{"formula": "triclinic CuNbO3F", "sg": "P-1, no. 2", "xc": "HSE06 hybrid DFT", "high-frequency dielectric constant ε_∞": 3.93, "optical refractive index": 1.98, "birefringence": 0.211, "reflectance in the transparent region below the gap": 0.108, "electronic polarisability [Å³ per formula unit]": 8.84}